DFT results

W2AuAl5 (space group P4/mmm), Li substituting for Au, 1 in 4 by RPBE → density of states within about 0.4 eV of the Fermi level 0.243 states/eV per atom
ZnCdGaAl3O8 (space group R3m), neutral F interstitial, 28-atom cell by DFT (r2SCAN) → net spin moment of the cell 1 μB, largest spin moment on one atom 0.595 μB
HfTaNbC3 (hafnium tantalum niobium carbide) (space group No. 44), (010)-oriented surface, 9.0 Å film by PET-OMAD-S (machine-learned potential) → surface energy 1.7 J/m2
Mo6IrPt intermetallic (space group No. 200) by DFT (r2SCAN) → density of states within about 0.4 eV of the Fermi level 1.020 states/eV per atom